## β-Ga$_2$O$_3$($\bar{2}$01) capped with amorphous SiO$_2$, O atom (bonded to 2 Si at 1.64 to 1.66 Å with an angle of 131°; 5.0 Å from the defect's centre; 1.5 Å into the amorphous SiO2 from the interface) at interstitial H (charge +1; 0.3 Å into the β-Ga2O3 from the interface) in a stack
r2SCAN ΔSCF on HSE06 geometries results
remark: atoms' shifts narrowly missed their lab check; one small model of the interface; a lower structure may be missing
O 1s binding energy shift with respect to the same atom without the defect: 0.29 eV